DFT results

Task: estimate the DD-PBE0 on HSE06 geometries result for a pair made of a vanadium dopant on a Si site and a S dopant on a C site in 4H-silicon carbide in P63mc (4H polytype, charge 0, spin 3/2, on the quasi-cubic site of C and the quasi-cubic site of Si, about Cs symmetry, nucleus: S with 3 Si at 2.17 Å and 1 V at 2.30 Å, part of the defect, 2.3 Å from the atom with the most spin).
Answer: ³³S nuclear quadrupole coupling constant 7.97 MHz and ∫(ρ↑ − ρ↓) dV over the atom's Voronoi cell 0.075 electrons